Computed values

formula & symmetry & case & functional & remark & result \\
\hline
vanadium aluminum carbide (V$_2$AlC) & P6$_3$/mmc & V_C–O complex, O next to 6 V & DFT-r2SCAN & not checked against measurements & interstitial O–vacancy binding energy without zero-point correction (positive = attractive) 1.30 eV; E$_{bind}$(O_i–vacancy) incl. ZPE (attraction positive) 1.30 eV \\
ZrC & Fm-3m & O trapped at a vacancy of Zr, O next to 5 Zr, host C displaced off the lattice sites & r2SCAN+rVV10 on rescaled r2SCAN geometries & not checked against measurements; the lone vacancy reconstructs, with host C displaced off the lattice sites & interstitial O–vacancy binding energy without zero-point correction (positive = attractive) 4.56 eV; E$_b$(O–vacancy) for interstitial O (positive = bound, incl. r²SCAN ZPE) 4.55 eV \\
hafnium diboride (HfB$_2$) & P6/mmm & V_B–O complex, O next to 1 B & PBEsol on rescaled r2SCAN geometries & not checked against measurements & interstitial O–vacancy binding energy without zero-point correction (positive = attractive) 3.04 eV; E$_b$(O–vacancy) for interstitial O (positive = bound, incl. r²SCAN ZPE) 3.08 eV \\
Nb4N3 & I4/mmm & O trapped at a vacancy of N, the lowest of the inequivalent N sites, O next to 6 Nb & DFT-r2SCAN & not checked against measurements; the lowest interstitial has a host atom off its site, which may take a high barrier to reach; in the undisturbed crystal it would dissolve less, bind to vacancies more strongly and perhaps move faster & interstitial O–vacancy binding energy without zero-point correction (positive = attractive) 1.13 eV; E$_{bind}$(O_i–vacancy) incl. ZPE (attraction positive) 1.13 eV \\
VSi2 & P6222 & O trapped at a vacancy of V, O next to 3 Si & RPBE on rescaled r2SCAN geometries & not checked against measurements & interstitial O–vacancy binding energy without zero-point correction (positive = attractive) 1.75 eV; E$_b$(O–vacancy) for interstitial O (positive = bound, incl. r²SCAN ZPE) 1.78 eV \\
diniobium nitride (Nb$_2$N) & P$\bar{3}$1m & V_N–O complex, the lowest of the inequivalent N sites, O next to 6 Nb & PBEsol on rescaled r2SCAN geometries & not checked against measurements; includes the vacancy's move to another kind of site & interstitial O–vacancy binding energy without zero-point correction (positive = attractive) 1.75 eV; E$_b$(O–vacancy) for interstitial O (positive = bound, incl. r²SCAN ZPE) 1.75 eV \\
TiTaN2 & I41/amd & O trapped at a vacancy of Ta, O next to 1 Ti and 2 Ta and 3 N, one Ti atom moved from its own site to a site of Ta & RPBE on rescaled r2SCAN geometries & not checked against measurements; the real crystal is probably full of vacancies, unlike this ideal one; the lone vacancy reconstructs, with one Ti atom moved from its own site to a site of Ta & interstitial O–vacancy binding energy without zero-point correction (positive = attractive) 0.94 eV; E$_b$(O–vacancy) for interstitial O (positive = bound, incl. r²SCAN ZPE) 0.95 eV \\